Calculated properties

Within TPSS, CoSi [#194] (remark: doubtful: it includes the strain energy of another functional's geometry) is found to have a structural energy difference relative to the P213 form of 826.6 meV per atom.